First-principles data

| Crystal | Symmetry | System | Functional | Volume [Å3/atom] |
|---|---|---|---|---|
| ordered Cs0.25Rb0.75SnI3 | Im-3, No. 204 | - | r²SCAN+rVV10 | 45 |
| Ta11W5Sn | P4/nmm, No. 129 | NSP calculation | r²SCAN+rVV10 | 18 |
| CsAlO(TeO3) | Pna21 | - | DFT-r2SCAN | 20 |
| Ba4Mg(CN2)4F2 | P21/c, No. 14 | - | DFT-r2SCAN | 15 |